DFT results

| Crystal | Space group | System | Functional | Remark | Result |
|---|---|---|---|---|---|
| wurtzite GaN | P63mc | As on N's site next to F on N's site, net spin 1 μB at charge +1 and 0 μB at charge 0 | HSE06 + one-dimensional multiphonon theory | one charge is never the lowest (negative U); near or past the s-wave limit, so it only shows fast capture; such values missed their lab check badly, and real capture can be far faster | σn (direct multiphonon, 300 K, q = +1) 9.1e-13 cm²; σn (direct multiphonon, 150 K, q = +1) 1.7e-12 cm²; σn (direct multiphonon, 450 K, q = +1) 6.1e-13 cm²; electron capture coefficient Cn at room temperature by direct multiphonon capture, initial charge state +1 2.4e-05 cm³/s; activation energy of the electron capture cross-section near 300 K, charge state +1 -0.02 eV |
| rutile titanium dioxide | P42/mnm | Au on the Ti site, N↑ − N↓ equivalent to 0 μB at q = +1 and 1 μB at q = 0 | r2SCAN + one-dimensional multiphonon theory with HSE06 coupling | one charge is never the lowest (negative U); depends on the cell's size; the host also self-traps holes; a lower state was found; other routes probably dominate; depends on where the coupling is taken; such values missed their lab check badly, and real capture can be far faster | direct nonradiative multiphonon hole capture cross section at room temperature, initial charge state 0 2.8e-22 cm² |
| α-aluminum oxide | R-3c | Ga on the Al site next to H in an interstitial position, N↑ − N↓ equivalent to 1 μB at q = 0 and 0 μB at q = -1 | HSE06 + one-dimensional multiphonon theory | one charge is never the lowest (negative U); such values missed their lab check badly, and real capture can be far faster | σn (direct multiphonon, 300 K, q = 0) 6.6e-16 cm²; σn (direct multiphonon, 150 K, q = 0) 3.9e-16 cm²; σn (direct multiphonon, 450 K, q = 0) 1.3e-15 cm²; electron capture coefficient Cn at room temperature by direct multiphonon capture, initial charge state 0 1.3e-08 cm³/s; activation energy of the electron capture cross-section near 300 K, charge state 0 0.04 eV |
| Si (silicon) | - | substitutional In atom next to O in an interstitial position, N↑ − N↓ equivalent to 0 μB at q = +1 and 1 μB at q = 0 | DD-r2SCAN + one-dimensional multiphonon theory with HSE06 coupling | such values missed their lab check badly, and real capture can be far faster | direct nonradiative multiphonon hole capture cross section at room temperature, initial charge state 0 5.9e-15 cm² |
| α-quartz silica | - | Al on the Si site next to Sn on the Si site, net magnetization 2 μB (q = +1), 1 μB (q = 0), metastable geometry for q = 0 | HSE06 + one-dimensional multiphonon theory | from an extrapolated curve; such values missed their lab check badly, and real capture can be far faster | direct nonradiative multiphonon hole capture cross section at room temperature, initial charge state 0 1.1e-17 cm²; direct nonradiative multiphonon hole capture cross section at T = 150 K, initial charge state 0 5.1e-19 cm²; direct nonradiative multiphonon hole capture cross section at T = 450 K, initial charge state 0 3.8e-17 cm²; direct multiphonon hole capture coefficient at room temperature for the defect in charge state 0 6.1e-11 cm³/s; thermal activation energy of σp near 300 K, hole capture by the defect in charge state 0 0.09 eV |
| 4H-silicon carbide | - | As on the Si site next to H in an interstitial position, cubic-like Si lattice site (k), N↑ − N↓ = 1 at charge +1 and 0 at charge 0 (moments in μB), local-minimum but not lowest-energy structure at charge 0 | DD-r2SCAN + one-dimensional multiphonon theory with HSE06 coupling | one charge is never the lowest (negative U); such values missed their lab check badly, and real capture can be far faster | direct nonradiative multiphonon hole capture cross section at room temperature, initial charge state 0 2.8e-17 cm² |
| monoclinic hafnia | - | W on the Hf site next to a vacant O site, 3-fold Hf-coordinated O site, mean distance 2.08 Å, total magnetic moment 2 μB for q = 0 and 3 μB for q = -1, metastable configuration for q = 0 | HISS + one-dimensional multiphonon theory with HSE06 coupling | such values missed their lab check badly, and real capture can be far faster | σn (direct multiphonon, 300 K, q = 0) 3e-15 cm² |
| InGaZnO4 | P2/m | Al on Ga's site next to interstitial F, with its cations ordered, net spin 1 μB at charge 0 and 0 μB at charge -1 | HSE06 + one-dimensional multiphonon theory | the carrier changes its orbital on the way; from an extrapolated curve; near or past the s-wave limit, so it only shows fast capture; such values missed their lab check badly, and real capture can be far faster | direct nonradiative multiphonon hole capture cross section at room temperature, initial charge state -1 1.5e-12 cm²; direct nonradiative multiphonon hole capture cross section at T = 150 K, initial charge state -1 3.6e-12 cm²; direct nonradiative multiphonon hole capture cross section at T = 450 K, initial charge state -1 8.7e-13 cm²; direct multiphonon hole capture coefficient at room temperature for the defect in charge state -1 1.2e-05 cm³/s; thermal activation energy of σp near 300 K, hole capture by the defect in charge state -1 -0.03 eV |
| β-Si3N4 | P63/m | Tc on Si's site, net spin 1 μB at charge +2 and 2 μB at charge +1 | DD-r2SCAN + one-dimensional multiphonon theory with HSE06 coupling | depends on where the coupling is taken; such values missed their lab check badly, and real capture can be far faster | direct nonradiative multiphonon hole capture cross section at room temperature, initial charge state +1 7.8e-22 cm² |
| ZnO (zinc oxide) | - | F on the O site next to a vacant Zn site, N↑ − N↓ equivalent to 2 μB at q = +1 and 1 μB at q = 0 | DD-r2SCAN + one-dimensional multiphonon theory with HSE06 coupling | the carrier changes its orbital on the way; from an extrapolated curve; other routes probably dominate; such values missed their lab check badly, and real capture can be far faster | σn (direct multiphonon, 300 K, q = +1) 2.1e-21 cm² |